{"compound": "eta-AuSn4", "space_group": "Ccce", "system": "(010)-oriented surface, film thickness 17.6 Å", "method": "DFT (PBEsol)", "surface energy [J/m2]": 0.50}
{"compound": "In3La3Rh2", "space_group": "P-62m", "system": "(10-10)-oriented surface, film thickness 19.8 Å", "method": "PET-OMat-S (machine-learned potential)", "surface energy [J/m2]": 0.85}
{"compound": "Co4NiPd", "space_group": "Amm2", "system": "(110)-oriented surface, film thickness 5.4 Å", "method": "EAM (force field)", "surface energy [J/m2]": 2.07}
{"compound": "H2InPO5", "space_group": "P-1", "system": "(001) surface, 13.0 Å film", "method": "rMS-RPBEl", "remark": "doubtful: it includes the strain energy of another functional's geometry", "surface energy [J/m2]": 0.11}
{"compound": "Ag2Au3Zn2", "space_group": "C2/m", "system": "(001)-oriented surface, film thickness 6.3 Å", "method": "DFT (PBEsol)", "surface energy [J/m2]": 1.40}
{"compound": "CaGe6Ni4", "space_group": "I-42m", "system": "(001)-oriented surface, film thickness 8.7 Å", "method": "r2SCAN+SOC", "remark": "doubtful: it includes the strain energy of another functional's geometry", "surface energy [J/m2]": 0.68}
{"compound": "InPt2Y2", "space_group": "P4/mbm", "system": "(100)-oriented surface, film thickness 3.8 Å", "method": "WC", "remark": "doubtful: it includes the strain energy of another functional's geometry", "surface energy [J/m2]": 1.60}
{"compound": "Au2GaLa2", "space_group": "P4/mbm", "system": "(100)-oriented surface, film thickness 15.7 Å", "method": "r2SCAN+SOC", "remark": "doubtful: it includes the strain energy of another functional's geometry", "surface energy [J/m2]": 1.06}
{"compound": "HfPt2Cu", "space_group": "I4/mmm", "system": "(100) surface, 5.9 Å film", "method": "r2SCAN meta-GGA", "surface energy [J/m2]": 2.40}
{"compound": "BaF6Si", "space_group": "Fm-3m", "system": "(110)-oriented surface, film thickness 6.0 Å", "method": "DFT (PBEsol)", "surface energy [J/m2]": 0.44}
{"compound": "Ru3Ta", "space_group": "P63/mmc", "system": "(0001)-oriented surface, film thickness 8.7 Å", "method": "vdW-DF-cx", "remark": "doubtful: it includes the strain energy of another functional's geometry", "surface energy [J/m2]": 2.75}
{"compound": "Hf2Zr2NbN5", "space_group": "Imm2", "system": "(010) surface, 6.8 Å film", "method": "HSE06 hybrid DFT", "remark": "doubtful: it includes the strain energy of another functional's geometry", "surface energy [J/m2]": 1.47}
{"compound": "Ag2Al", "space_group": "P21/m", "system": "(010)-oriented surface, film thickness 6.0 Å", "method": "HISS", "remark": "doubtful: it includes the strain energy of another functional's geometry", "surface energy [J/m2]": 1.00}
{"compound": "PoZr", "space_group": "P63/mmc", "system": "(10-10)-oriented surface, film thickness 16.3 Å", "method": "r2SCAN meta-GGA", "surface energy [J/m2]": 0.57}
{"compound": "Pt2Sn5", "space_group": "R-3m", "system": "(10-11) surface, 11.7 Å film", "method": "optB86b-vdW", "remark": "doubtful: it includes the strain energy of another functional's geometry", "surface energy [J/m2]": 0.68}
{"compound": "C2CeCo", "space_group": "Cc", "system": "(010)-oriented surface, film thickness 5.2 Å", "method": "DFT (PBEsol)", "surface energy [J/m2]": 1.57}